First-principles data

compound; symmetry; theory; result
InGa3Sb3As; R3m; HSE; "calculated least direct gap 0.61 eV; calculated band gap with spin-orbit coupling 0.37 eV"
cubic potassium bismuth telluride K₃BiTe₃; P2₁3; G0W0@r2SCAN (with r2SCAN's spin-orbit coupling added); calculated excess of the least direct gap over the band gap by G0W0 with spin-orbit coupling 0.08 eV
triclinic CsCdZn₃Ga₃Al₂Te₃Se₉; P1; r2SCAN+rVV10; "density 5.04 g/cm³; energy above competing phases 15 meV/atom; cohesive energy 3.36 eV/atom"
tetragonal La₃Sb₂Se₃; P4/nmm; GGA-PBEsol; "shear modulus 39 GPa; Young's modulus 98 GPa"